Computed values

With ωB97M-V/SMD//B3LYP-D4, we obtain for the transition state in the aqueous cleavage of the Ge-Ge bond of GeH2(OH)-GeH3 (a cluster model of germanium) by HF with H3O⁺ (3 further explicit waters, etchant at 1 mol/L, its parts already together, direct path with no adduct; at this point: Ge-F forms, Ge-Ge breaks and 3 H transfers) a Ge-Ge Wiberg bond order (bond to the leaving group) of 0.18, an intrinsic atomic orbital charge on the central Ge of 1.18 e, an intrinsic atomic orbital charge on the leaving Ge of -0.26 e and a Ge-F Wiberg bond order (forming bond) of 0.54.